Calculated properties

Co₂ScSi₂ [I4/mmm] by HSE → theoretical E_gap 0.00 eV
ZnWO4 [P2/c], -2.4% uniaxial strain along [001] by evGW0@r²SCAN → theoretical E_gap 4.89 eV